DFT results

compound & space group & system & method & remark & result \\
\hline
3C-SiC & - & carbon vacancies, defects of charge +2, ignoring scattering from mobile carriers & r2SCAN + T-matrix and Boltzmann transport & this method missed its lab check on dopants that give free carriers; the defect's scattering is probably a little low; may not be converged in the phonon mesh; a lower structure may have been missed; this charge state may not be the stable one & number density of defects degrading the 300 K lattice thermal conductivity by 10% 3.9e+18 cm⁻³; number density of defects degrading the 300 K lattice thermal conductivity by 50% 7.6e+19 cm⁻³ \\
cubic BP & - & $\mathrm{Si_{i}}$ defect, defects of charge +2, ignoring scattering from mobile carriers & HSE06 (partly with r2SCAN force constants) + T-matrix and Boltzmann transport & the same calculation in r2SCAN missed its lab check on dopants that give free carriers; from a small supercell, whose images affect the defect strongly; the force constants are rough & number density of defects degrading the 300 K lattice thermal conductivity by 10% 2.6e+18 cm⁻³; number density of defects degrading the 300 K lattice thermal conductivity by 50% 4.8e+19 cm⁻³ \\
diamond (C) & - & carbon vacancies, defects of charge +2, ignoring scattering from mobile carriers & PBEsol (partly with r2SCAN force constants) + T-matrix and Boltzmann transport & the same calculation in r2SCAN missed its lab check on dopants that give free carriers; from a small supercell, whose images affect the defect strongly; a lower structure may have been missed; this charge state may not be the stable one & number density of defects degrading the 300 K lattice thermal conductivity by 10% 1.8e+18 cm⁻³; number density of defects degrading the 300 K lattice thermal conductivity by 50% 2.4e+19 cm⁻³ \\
GaN & - & gallium vacancies, q = -3, w/o free-carrier scattering, directional avg. & HSE06 (partly with r2SCAN force constants) + T-matrix and Boltzmann transport & the same calculation in r2SCAN missed its lab check on dopants that give free carriers; the defect's scattering is probably a little low; a lower structure may have been missed; this charge state may not be the stable one & number density of defects degrading the 300 K lattice thermal conductivity by 10% 4.1e+18 cm⁻³; number density of defects degrading the 300 K lattice thermal conductivity by 50% 5.4e+19 cm⁻³ \\
zinc-blende Ge$_{0.5}$Si$_{0.5}$ & F-43m & $\mathrm{Br_{Ge}}$ defect, ordered approximant, net defect charge +1 e, e-ph scattering omitted & r2SCAN + T-matrix and Boltzmann transport & this method missed its lab check on dopants that give free carriers; rough, as its electronic state depends on the k-points; the real, disordered material conducts heat much less well; rough, as an atom is too loosely held to be harmonic & number density of defects degrading the 300 K lattice thermal conductivity by 10% 8e+17 cm⁻³; number density of defects degrading the 300 K lattice thermal conductivity by 50% 1.9e+19 cm⁻³ \\
GaP & - & $\mathrm{Mg_{Ga}}$ defect, defects of charge -1, ignoring scattering from mobile carriers & PBEsol (partly with r2SCAN force constants) + T-matrix and Boltzmann transport & the same calculation in r2SCAN missed its lab check on dopants that give free carriers; the defect's scattering is probably a little low & number density of defects degrading the 300 K lattice thermal conductivity by 10% 8.9e+18 cm⁻³; number density of defects degrading the 300 K lattice thermal conductivity by 50% 1.3e+20 cm⁻³ \\
InN & - & $\mathrm{Sn_{In}}$ defect, q = +1, w/o free-carrier scattering, directional avg. & PBEsol (partly with r2SCAN force constants) + T-matrix and Boltzmann transport & the same calculation in r2SCAN missed its lab check on dopants that give free carriers; the defect's scattering is probably a little low; the host's gap nearly or wholly closes in this functional & number density of defects degrading the 300 K lattice thermal conductivity by 10% 5.3e+19 cm⁻³; number density of defects degrading the 300 K lattice thermal conductivity by 50% 8.9e+20 cm⁻³ \\
GaInZnO$_{4}$ & R3m & $\mathrm{Y_{In}}$ defect, ordered structure, neutral defect, directionally averaged & HSE06 (partly with r2SCAN force constants) + T-matrix and Boltzmann transport & the same calculation in r2SCAN missed its lab check; the real, disordered material conducts heat much less well & number density of defects degrading the 300 K lattice thermal conductivity by 10% 5e+20 cm⁻³ \\